tetragonal UCuSb2 in P4/nmm, (1 0 1) slab, t_film = 3.9 Å / BEEF-vdW / workfunction 4.5 eV